{"formula": "Al5 Ba1 Pt2", "sg": "No. 71", "xc": "r2SCAN", "plasma energy ħω_p [eV]": 4.69, "rms band velocity at the Fermi level [×10⁵ m/s]": 7.73, "ρ0 × λ [×10⁻¹⁶ Ω m²]": 18.7, "lowest free-carrier plasma energy [eV]": 3.81, "ωp,max [eV]": 5.72, "product of bulk resistivity and mean free path (ρ0λ) along the optimal axis [×10⁻¹⁶ Ω m²]": 13.0}
{"formula": "Ge3 Mn1 Rh4 Sr2", "sg": "No. 115", "xc": "r2SCAN", "plasma energy ħω_p [eV]": 2.65, "rms band velocity at the Fermi level [×10⁵ m/s]": 3.74, "ρ0 × λ [×10⁻¹⁶ Ω m²]": 28.3, "lowest free-carrier plasma energy [eV]": 2.55, "ωp,max [eV]": 2.69, "product of bulk resistivity and mean free path (ρ0λ) along the optimal axis [×10⁻¹⁶ Ω m²]": 27.7}